rVV10 predicts that AgTa2Cl12 (space group P-1) (remark: doubtful: the average over energy may be far from the value at the Fermi level itself, and can even change the other way) has a density of states N(E) averaged over approximately E_F ± 0.4 eV of 0.260 states/eV per atom.

PBEsol+D3(BJ) predicts that TlKSi (space group P-6m2) has a calculated band-gap energy of 0.00 eV.

r2SCAN+D3(BJ)-ATM predicts that MgAs2 (space group Pna2_1) has a calculated band-gap energy of 1.37 eV.

AK13 gives ZrO2 (space group P42/nmc) a mean clamped-ion dielectric constant of 5.141, a mean long-wavelength refractive index of 2.268 and a birefringence (n_e − n_o) of -0.143. As measured, it has an electronic permittivity of 4.9 (tetragonal, orientation average). As measured, ZrO2 (baddeleyite, P21/c) has a size of the birefringence of 0.07 (greatest minus least index). As measured, ZrO2 (tetragonal, P42/nmc) has a refractive index of 2.05 (film, visible region, approximate).

HSE06 gives InVF3 (space group Pm-3m) ((111)-plane biaxial strain: -3%, cell clamped out of plane) a maximum zone-centre vibrational frequency of the computational cell of 535.7 cm⁻¹, a largest local spin magnetic moment μ_spin of 2.411 Bohr magnetons, an E(ε) − E(0) of 14.39 meV atom⁻¹ and a mean in-plane stress σ_∥ (positive = tensile) of -5.516 GPa.

BLYP gives magnesium methanide (space group Fm-3m) (ε_biax = +1.5% in the (001) plane) a frequency of the lowest Γ-point optical mode (negative values denote imaginary frequencies) of 338.6 cm⁻¹.

vdW-DF-cx predicts that Ge2As2Te5 (space group P-3m1) (-0.75% uniaxial strain along [11-20]) has a volume of 27.0 Å³ per atom.

PBEsol predicts that ordered Sn0.4Ge0.6S0.4Te0.6 (space group Cm) (remark: without LO-TO splitting) has a highest phonon wavenumber at q = 0 (without LO–TO splitting) of 232 cm⁻¹.